First-principles data

We ran PBEsol ΔSCF on r2SCAN geometries on V_Zn-V_Zn in zinc-blende ZnSe (charge -2, atom: Se with 1 Se at 2.44 Å and 2 Zn at 2.49 Å, 1.9 Å from the defect) (remark: such values missed their lab check, which had only other elements; less sure, as charge may have moved towards the hole) and found that its Se 3d binding energy shift with respect to the pristine bulk is -0.23 eV.